Sn on Ti's site in anatase TiO2 (space group I41/amd) (net spin 1 μB at charge +1 and 0 μB at charge 0) was studied in HSE06 (remark: the host itself traps this carrier about as well), where its (+1/0) donor level above the valence band equals 0.62 eV and its (+1/0) donor level below the conduction band equals 3.06 eV.
The hydrogen interstitial (H_i) in zircon-type ZrSiO4 (M_tot = 0 μ_B at q = +1, M_tot = 1 μ_B at q = 0) was studied in HSE06 (remark: one charge is never the lowest (negative U)), where its (+1/0) donor level above the valence band equals 5.82 eV and its (+1/0) donor level below the conduction band equals 0.64 eV.
Within r2SCAN, Ge on Zr's site next to La on Zr's site in monoclinic ZrO2 (space group P21/c) (in its lowest form at each charge) (remark: the pair may not be bound; its two charges lie on unlike sites or axes; not checked against measurements) is found to have a (-1/-3) transition level above the valence band of 3.43 eV, a pressure derivative of the (-1/-3) level position above the valence-band maximum of 62 meV/GPa and a d[E_C − ε(-1/-3)]/dP of -61 meV/GPa.
Within r2SCAN, Ti on Al's site next to interstitial H in wurtzite AlN (space group P63mc) (net spin 0 μB at charge +2 and 1 μB at charge +1, in a metastable form at charge +1) (remark: one charge is never the lowest (negative U); the pair isn't bound at some charges; this method missed its lab check) is found to have a (+2/+1) double donor level above the valence band of 2.73 eV and a (+2/+1) double donor level below the conduction band of 2.17 eV.